PBEsol gives the band of the symmetric N-H stretch of NH2 bonded to Si (4 modes per cell) at the reacting site after the step N-H* + HfCl4 → N-HfCl3* + HCl on NH₂-functionalized (101) face of α-cristobalite SiO₂ (4.9 groups/nm²) (1.6 nm² surface cell) (remark: such values missed their lab check in r2SCAN+rVV10; one of several forms of this termination; the product may have lower forms) a harmonic wavenumber (intensity-weighted mean) of 3338 cm-1. rev-vdW-DF2 predicts that the band of the antisymmetric C-H stretch of CH2 bonded to C and N (mixed with the antisymmetric C-H stretch of CH3 bonded to N; the higher in wavenumber of 2 such; one mode per cell) at the reacting site after the step O-H* + Hf(NEtMe)4 → O-Hf(NEtMe)3* + HNEtMe on (2×1)-reconstructed Si(100) surface with each dimer capped by one OH and one H and all OH on the same side of the row (1.2 nm² surface cell) (remark: the product may have lower forms) has a harmonic wavenumber of 2912 cm-1. PBEsol predicts that the band of the bend of SiH bonded to two Cl and Si (the higher in wavenumber of 2 such; one mode per cell) at the reacting site after the step SiH2Cl2(g) → SiHCl2* + H* (at the two atoms of one dimer (bare Si and bare Si)) on clean Si0.75Ge0.25(001)-2×1 (2.4 nm² surface cell) (remark: the product may have lower forms) has a harmonic wavenumber of 736 cm-1. HSE06 at r²SCAN's lattice predicts that N(O)–V(In) in cubic indium(III) oxide (charge +4, C1 symmetry, local vibrational mode: the 3rd highest of 6 found about its light atoms, mainly a stretch of O-N) (remark: its lab check passed, but had no case like this; further local modes may be missing) has a harmonic wavenumber of 1109 cm-1. r2SCAN predicts that C(O)–Hf(Al) in corundum (aluminum oxide) (charge +1, C1 symmetry, local vibrational mode: the only one) (remark: its lab check passed, but had no case like this; may lie within the host's longitudinal optical band) has a harmonic wavenumber of 917 cm-1 and a harmonic wavenumber (¹³C in place of ¹²C at the defect's C) of 896 cm-1. PBEsol at r²SCAN's lattice gives Mg(Si)–Hᵢ in 4H-silicon carbide (space group P6₃mc) (4H polytype, charge -1, Cs symmetry, local vibrational mode: the highest of 3, mainly a stretch of C-H) (remark: rough, as the stretch pulls hard on its neighbours) a harmonic wavenumber of 2829 cm-1. ωB97X-D3(BJ) gives gaseous BClI (name: chloroiodoboron) a harmonic wavenumber (mode 1 of 3 in ascending order) of 197 cm-1, a harmonic wavenumber (mode 2 of 3 in ascending order) of 548 cm-1 and a harmonic wavenumber (mode 3 of 3 in ascending order) of 943 cm-1. PBEsol predicts that the band of the bend of OH bonded to two Hf (the lower in wavenumber of 2 such; 2 modes per cell) at the reacting site before the step O-H* + HfCl4 → O-HfCl3* + HCl on hydroxylated monoclinic HfO2(-111), with 2.3 terminal OH and 2.3 bridging OH per nm² (1.3 nm² cell) (remark: such values missed their lab check in r2SCAN+rVV10) has a harmonic wavenumber (intensity-weighted mean) of 1014 cm-1.